Computed values

[PBEsol on r²SCAN+rVV10 geometries] free-standing rutile (P42/mnm) TiO2(100) slab with 6 cation layers, 2×2 cell, with 2 × (O added as a peroxide) on each face per 54 Å² cell (remark: not checked against measurements; these methods wrongly put other TiO2 phases below rutile): total energy minus the energies of bulk rutile (P42/mnm) and isolated O2 at 0 K = 267.0 meV per cation